First-principles data

## FeCoPd₂Mn₂Ni₂ (P2/m)
r2SCAN meta-GGA results
remark: doubtful: it includes the strain energy of another functional's geometry
energy of mixing from CoPdMnNi and FePdMnNi in the R-3m structure: -33.37 meV/atom